K₃USb₃Se₈ in R3̄m | r2SCAN+rVV10 shifted to the HSE06 gap | long-wavelength index of refraction: 2.82 | electronic dielectric constant: 7.94 | refractive index at 589 nm: 3.22 | Δn (long-wavelength limit): 0.387 | birefringence Δn at 589 nm: 0.633 | absorption threshold for vertical transitions at α = 1 μm⁻¹: 2.24 eV